C6H18Cr2N12 in R-3, at 2 GPa
functional: rVV10
remark: without LO-TO splitting
top zone-centre optical mode: 3398 cm-1

cubic NbIrCu₄ in F-43m, no. 216
functional: GGA-PBEsol
remark: without LO-TO splitting
top zone-centre optical mode: 399 cm-1